Calculated properties

## film of cubic magnesium aluminate (110) on monoclinic bismuth scandate (010)
r²SCAN+rVV10 results
work of separation: 2.09 J/m²
shortest distance across: 1.85 Å